Computed values

## gaseous W(CO)4(NMe3), name: tetracarbonyl(trimethylamine)tungsten
r2SCAN-D4//ωB97X-D3(BJ) results
remark: not checked against measurements
vertical IE: 7.42 eV
adiabatic ionisation energy to the rearranged cation: 7.25 eV
vertical electron affinity EA_v: 0.93 eV
adiabatic electron affinity: 1.42 eV
vertical detachment energy of the anion: 1.69 eV

## gaseous Ti(OMe)4(NHMe2), name: (dimethylamine)tetramethoxotitanium
r2SCAN-D4//ωB97X-D3(BJ) results
remark: not checked against measurements
vertical IE: 8.24 eV
adiabatic electron affinity: 0.02 eV
vertical detachment energy of the anion: 0.55 eV

## gaseous SeH(NiPr2), name: (diisopropylamido)hydridoselenium
CCSD(T)//ωB97X-D3(BJ) results
remark: not checked against measurements
vertical IE: 8.25 eV
EA (adiabatic, anion made up of loosely associated fragments): 0.63 eV
anion vertical detachment energy (anion consists of loosely bound fragments): 2.52 eV

## gaseous NbF4(NEtMe), name: (ethylmethylamido)tetrafluoroniobium
r2SCAN-D4//ωB97X-D3(BJ) results
remark: not checked against measurements
vertical IE: 9.60 eV
vertical electron affinity EA_v: 0.55 eV
adiabatic electron affinity: 1.32 eV
vertical detachment energy of the anion: 1.77 eV

## gaseous V(NtBu)I3, name: (tert-butylimido)triiodovanadium
r2SCAN-D4//ωB97X-D3(BJ) results
remark: not checked against measurements; includes a large, rough spin-orbit shift; an electronic state is unsure; this method's vertical and adiabatic electronic energies are in an impossible order, so at least one is poor
vertical IE: 8.31 eV

## gaseous Co(CO)2(NO)(NMe3), name: dicarbonyl(nitrosyl)(trimethylamine)cobalt
B2GP-PLYP-D3(BJ)//ωB97X-D3(BJ) results
remark: not checked against measurements; an electronic state is unsure
vertical IE: 7.85 eV

## gaseous Pd(OH)(dmap), name: (1-dimethylamino-2-propoxo)(hydroxo)palladium
B2GP-PLYP-D3(BJ)//ωB97X-D3(BJ) results
remark: not checked against measurements
vertical IE: 8.06 eV
vertical electron affinity EA_v: 0.92 eV
adiabatic electron affinity: 1.49 eV
vertical detachment energy of the anion: 2.06 eV

## gaseous Fe(acac)3, name: tris(acetylacetonato)iron
PBE0-D3(BJ)//ωB97X-D3(BJ) results
remark: not checked against measurements
vertical IE: 7.76 eV
vertical electron affinity EA_v: 1.41 eV
vertical detachment energy of the anion: 2.22 eV